Crystal & Space group & System & Theory & Remark & Result & experiment \\
\hline
Gd2Mo3O12 & C2/c & - & HSE06 & - & computed band gap 4.7 eV & - \\
monoclinic K$_{2}$(CO$_{2}$)(C$_{2}$O$_{4}$) & No. 15 & - & HSE06 & - & heat of formation -1.5 eV/atom & - \\
rhombohedral ScHfN$_{2}$ & No. 166 & - & r2SCAN & - & r.m.s. velocity on the Fermi surface 9.43 10⁵ m/s; plasma frequency along the a axis 6.51 eV; plasma frequency along the b axis 6.51 eV; Drude plasma frequency for E ∥ c 6.86 eV & - \\
monoclinic H$_{3}$PO$_{2}$ & No. 5 & - & HSE06 & - & computed band gap 6.8 eV & - \\
(011)-oriented orthorhombic NdOF surface & No. 62 & - & r²SCAN+rVV10 & - & γ$_{surf}$ 1.2 J/m² & - \\
tetragonal SrRhSi$_{3}$ & No. 107 & - & r2SCAN & - & net magnetization 0.0 μB per atom & - \\
(100)-oriented cubic Rb$_{3}$Sc(BO$_{3}$)$_{2}$ surface & No. 227 & - & r2SCAN & - & γ$_{surf}$ 0.6 J/m² & - \\
cubic Ca$_{3}$Lu$_{2}$Si$_{3}$O$_{12}$ & No. 230 & - & HSE06 & - & computed band gap 5.7 eV & - \\
rhombohedral La$_{2}$YMg$_{2}$ & No. 166 & spin-orbit: if heavy & r²SCAN with the coupling to phonons & - & γ (r2SCAN, with SOC correction if any) 16.11 mJ/(mol K²) & - \\
NiSi3P4 & Cm & - & r2SCAN & - & heat of formation -0.1 eV/atom & - \\
ScAg2In & Fm-3m & - & Meep, on r²SCAN & - & dense-line contrast of the mask 94.1 %; reticle-induced offset in best focus between two pitches 12.5 nm & - \\
Mg4HfS6 & C2/m & - & r2SCAN & - & K$_{0}$ 68 GPa & - \\
tetragonal Li$_{3}$Mn$_{3}$Ge$_{2}$ & No. 115 & - & r2SCAN & - & volumetric mass density 4.79 g/cc; decomposition energy (negative if stable) 69 meV per atom; cohesive energy per atom 3.02 eV/atom; D(E$_{F}$) 0.19 per eV per atom & - \\
cubic CoScTe & No. 216 & - & PBEsol & - & volumetric mass density 7.22 g/cc; decomposition energy (negative if stable) -16 meV per atom & - \\
trigonal TlBaPbBiAsF$_{5}$ & No. 156 & - & rev-vdW-DF2 & - & atomic volume 22 Å3/atom & - \\
tetragonal ScZrCN & No. 123 & - & r2SCAN & - & volumetric mass density 5.48 g/cc; cohesive energy per atom 7.07 eV/atom; D(E$_{F}$) 0.062 per eV per atom & - \\
rhombohedral PdAs$_{2}$Te$_{2}$ & No. 166 & spin-orbit: if heavy & Eliashberg theory (on r²SCAN's linear response, with PBEsol's spin-orbit correction) & - & superconducting transition temperature from isotropic Eliashberg theory 3.7 K; anisotropic Eliashberg T$_{c}$ (r2SCAN, with any spin-orbit correction) 4.0 K; electron-phonon interaction constant λ 0.74; α²F-weighted log-average phonon energy from r2SCAN, including any correction for SOC 11.1 meV; γ (r2SCAN, with SOC correction if any) 9.80 mJ/(mol K²); clean-limit London penetration depth (r2SCAN, with any spin-orbit correction) 72 nm & - \\
orthorhombic MnTiO$_{3}$ & No. 62 & - & r²SCAN+U & - & volumetric mass density 4.84 g/cc; decomposition energy (negative if stable) 51 meV per atom & MnTiO3 (pyrophanite, R-3): density = 4.54 g/cm³ (specific gravity of mineral) \\
As3Se2 & R-3m & (01-15) surface & r²SCAN+rVV10 & perhaps lowered by a distortion & γ$_{surf}$ 0.2 J/m² & - \\
triclinic Mg$_{2}$Ti$_{3}$O$_{8}$ & No. 2 & - & PBE0 & without LO-TO splitting & highest optical phonon frequency at Γ 810 cm^-1 & - \\
tetragonal Mg$_{3}$BeSe$_{4}$ & No. 121 & - & r²SCAN+rVV10 & - & atomic volume 24 Å3/atom & - \\
SiCF8 & P-43m & - & BSE on r²SCAN & - & C K-edge linear dichroism 0.00 Mb; BSE depth of the lowest-energy C K-edge XAS peak below the CBM 5.1 eV & - \\
orthorhombic Ba$_{4}$Ca$_{2}$NdAgHf$_{8}$O$_{24}$ & No. 25 & - & r2SCAN & - & a-axis lattice thermal conductivity at 300 K (r2SCAN, phonon BTE) 1.97 W/(m·K); b-axis lattice thermal conductivity at 300 K from the Boltzmann transport equation with r2SCAN 2.03 W/(m·K); c-axis κ$_{lat}$ at 300 K from first-principles Boltzmann transport (r²SCAN) 2.07 W/(m·K); Λ at κ$_{cum}$/κ$_{L}$ = 0.5 (r2SCAN phonon BTE, 300 K) 19.9 nm; κ$_{L}$ (avg., isotopically pure, 300 K, r2SCAN-BTE) 2.04 W/(m·K); 4-phonon to total scattering rate ratio for heat-carrying modes (phonon BTE, r2SCAN, 300 K) 13.4 % & - \\
trigonal PtGe$_{2}$O$_{6}$ & No. 162 & - & r2SCAN & - & K$_{0}$ 252 GPa & - \\
monoclinic W$_{3}$Si$_{2}$O$_{12}$ & No. 15 & - & r²SCAN+U & - & largest atom-resolved magnetic moment 0.40 μB; volume magnetization μ$_{0M}$ 0.00 T; lowest energy among non-FM spin configurations, referenced to FM -10 meV per magnetic atom & - \\
monoclinic Na$_{2}$ZnSnO$_{4}$ & No. 7 & - & r²SCAN+rVV10 & - & heat of formation -1.8 eV/atom & - \\
rhombohedral Li$_{2}$InAl & No. 166 & - & r2SCAN & - & net magnetization 0.0 μB per atom & - \\
monoclinic RbNiO$_{2}$ & No. 12 & temperature: 300 & Boltzmann equation in r²SCAN+U & without scattering by spins & mean phonon thermal conductivity κ$_{ph}$ at 300 K calculated using r2SCAN with a Hubbard U correction 5.27 W/(m·K); minimum over directions of the lattice thermal conductivity κ$_{l}$ at 300 K from Boltzmann transport using r2SCAN with a Hubbard U correction 1.30 W/(m·K); r2SCAN+U Boltzmann-transport phonon thermal conductivity anisotropy factor (highest/lowest direction) at T = 300 K 9.48 & - \\
orthorhombic PN$_{2}$H & No. 24 & - & HSE06 & - & atomic volume 10 Å3/atom & - \\
Cu2AuVSe4 & P-42c & - & r²SCAN's bands fitted to HSE06's (with spin-orbit coupling) & - & energy gap E$_{g}$ of the band structure used, at the HSE06+SOC level 1.44 eV & - \\
ZnGaAsS & R3m & - & HSE06 & - & smallest vertical energy difference, up to 5 eV, between the electron band and the next band near the conduction band edge in HSE06 0.58 eV & - \\
tetragonal SbOF & No. 76 & - & r2SCAN & - & net magnetization 0.0 μB per atom & - \\